Task: estimate the r2SCAN+rVV10 result for BiFeInTe₄ [Pc].
Answer: calculated density 6.29 g cm⁻³, formation energy ΔE_cp relative to the most competing phases 43 meV/atom and cohesive energy (E_coh) 3.11 eV atom⁻¹

Task: estimate the r2SCAN+rVV10 result for Sc₂Te₅Zr [C2/m] (no spin).
Answer: calculated VBM–CBM gap 0.00 eV

Task: estimate the r2SCAN+U result for GeNiO₅Tl₂ [P1̄].
Answer: mean atomic volume 14.3 Å^3/atom

Q: What does G0W0@r2SCAN, before the exciton give for I₃La₂N [P1̄]?
A: The calculated fundamental gap from G0W0 without electron–hole interaction is 4.46 eV.